First-principles data

1. SrCu3Hf4O12 (space group Im-3, #204): HSE06 hybrid DFT calculated E_g^dir 3.90 eV, calculated band-gap energy (incl. SOC) 3.78 eV
2. Zr4Ti (space group Ibam): r2SCAN meta-GGA CIELAB lightness 81, CIE a* -1, CIELAB b* 0.00, chroma in the CIE L*a*b* colour space 1
3. Rb2Ag2F7 (space group P-1, #2): HSE06 hybrid DFT calculated band gap 1.21 eV
4. Li2CdNiF6 (space group R3): r2SCAN+U m_h (∥ ab) 26 m0, hole effective mass along the c axis 14 m0